Calculated properties

compound, method, remark, log10 of an upper bound on the high-pressure rate constant in s⁻¹ (200 °C), log10 of an upper bound on the high-pressure rate constant in s⁻¹ (300 °C), log10 of an upper bound on the high-pressure rate constant in s⁻¹ (400 °C)
gas-phase reaction Co(CF3)(CO)4 → Co(CO)4 + CF3, a collision-limit estimate on ωB97M-V//PBE0-D3(BJ), not checked against measurements, -3.2, 0.9, 3.7